Calculated properties

When monoclinic Pb6S5 [C2/m] (-1% equibiaxial strain in (001)) is calculated with PET-OMAD-S (machine-learned potential), the mean atomic volume is 26.6 Å³/atom.
We ran GGA-PBEsol on tetragonal K2CaTa2O7 [I4/mmm] and found that its C33 is 137.9 GPa, its C44 is 33.80 GPa, its Poisson's ratio (Hill) is 0.262, its speed of sound (longitudinal, polycrystalline) is 5.664 km/s, its transverse wave speed cT in a polycrystalline solid is 3.218 km/s and its ΘD (elastic) is 441.4 K.
When C15 NbCr2 (+1.5% (001) biaxial strain, out-of-plane dimension fixed) is calculated with HISS, the density of states within about 0.2 eV of the Fermi energy is 0.495 states/eV per atom, the strain energy is 9.573 meV per atom and the ⟨σ∥⟩ (tension positive) is 7.244 GPa.
We ran r²SCAN on rhombohedral Sn2GeSi [R3m] (+3% equibiaxial strain in (0001)) and found that its εzz (z normal to the (0001) plane) is -1.207 %.
When antifluorite lithium sulfide [Fm-3m] is calculated with HSEsol, the theoretical Eg^dir is 5.341 eV.
We ran PET-OMAD-S (machine-learned potential) on tetragonal In3BN2P2 [P-4m2] (+1.5% equibiaxial strain in (001)) and found that its strain energy is 3.376 meV per atom and its ⟨σ∥⟩ (tension positive) is 2.056 GPa.
When Au4Al [I4/m] is calculated with DFT-LDA, the density of states within about 0.4 eV of the Fermi energy is 0.277 states/eV per atom.
We ran rMS-RPBEl on orthorhombic BaIr2B2 [Fddd] and found that its mean atomic volume is 16.1 Å³/atom.
When Cd2HgZnSe4 [Pmm2] is calculated with OFR2, the electron effective mass is 0.05 mₑ.
We ran GGA-PBEsol on orthorhombic Sr2Cd3O5 [Immm] (at the lattice parameters of Sr2Zn3O5) and found that its average nearest-neighbor distance ⟨dNN⟩ is 2.128 Å and its mean first-shell distance ⟨R⟩ for the Cd site is 2.107 Å.
We ran r²SCAN on trigonal SrCaAu2Ga2 [P-3m1] and found that its mean atomic volume is 23.2 Å³/atom.
We ran PBEsol+U on orthorhombic Zr2TiGeO8 [Pmmm] and found that its mean electronic dielectric constant ε∞ is 5.629 and its zero-frequency electronic refractive index (directional average) is 2.373.
We ran PET-MAD-S 1.6 (machine-learned potential) on hexagonal Zr3Ir2RhAl3 [P-62m] and found that its C44 is 103.0 GPa, its Poisson's ratio (Hill) is 0.352, its speed of sound (longitudinal, polycrystalline) is 4.872 km/s, its transverse wave speed cT in a polycrystalline solid is 2.327 km/s and its ΘD (elastic) is 301.9 K.
We ran HSE on trigonal Rb2AgIrCl6 [P-3m1] and found that its theoretical Eg^dir is 3.589 eV.
We ran r²SCAN on trigonal B3P2Sb [P3m1] (-1% equibiaxial strain in (0001)) and found that its mean atomic volume is 13.5 Å³/atom.
When orthorhombic NbPt2 [Immm] (-0.8% equibiaxial strain in (001)) is calculated with GGA-PBEsol, the frequency of the lowest Γ-point optical mode (negative values denote imaginary frequencies) is 111.4 cm-1.